When substitutional Rh on the Hf site in HfZrO4 in Pc (polar orthorhombic phase, Hf and Zr in alternate (001) planes, charge -3, atom: Zr with 7 O at 2.07 to 2.32 Å and 1 Rh at 2.74 Å, 2.7 Å from the defect) is calculated with r2SCAN meta-GGA, the ground-state Bader charge of Zr is 2.58 e and the Bader charge difference Δq of Zr (defective minus pristine crystal) is -0.09 e.
When a surface Zr atom (bonded to 8 O; 4.6 Å below the adsorbate-free surface's top heavy atom; one of 2 alike) beside reacted F2 (split into 2 × F (on Zr)) on bare monoclinic ZrO2(-111) (coverage 0.75 per nm²) is calculated with r²SCAN on r²SCAN+rVV10 geometries (remark: other products may be lower), the Bader charge on Zr in the ground state is 2.65 e, the Q_Bader of Zr (final state, incl. core-hole charge) is 2.71 e and the difference between the highest and lowest initial-state Zr 3d5/2 shifts of like atoms is 0.10 eV.
When a Zr atom (in Cl3Zr; bonded to 3 Cl, and to O of the surface) of reacted ZrCl4 (split into Cl3Zr (on O) and Cl (on Si)) on amorphous SiO2 surface with Si-CH3 species at an areal density of 4.1 nm⁻² (surface coverage 0.69 nm⁻²) is calculated with r²SCAN on r²SCAN+rVV10 geometries (remark: one small patch, and a learned potential made the glass; other products may be lower), the Bader charge on Zr in the ground state is 2.42 e, the Q_Bader of Zr (final state, incl. core-hole charge) is 2.38 e and the Bader electrons gained by the adsorbate upon core-hole creation (overestimates the charge transfer) is 0.31.